Computed values

## chalcopyrite BeSiN2
r²SCAN results
ΔE_f: -1.40 eV per atom

## Zr2ZnAl (space group I4/mmm)
GGA-PBEsol results
ΔE_f: -0.37 eV per atom

## Mg3Sc4Hf (space group P4/mmm, tetragonal)
rVV10 results
remark: doubtful: it includes the strain energy of another functional's geometry
ΔE_f: -0.02 eV per atom

## ScNb3Zr2 (space group P-62m, hexagonal)
optB88-vdW results
remark: doubtful: it includes the strain energy of another functional's geometry
ΔE_f: 0.21 eV per atom